DFT results

| Formula | Symmetry | Method | ΔH$_{f}$ [eV/atom] |
|---|---|---|---|
| Li2PdS | F-43m | r²SCAN | -0.74 |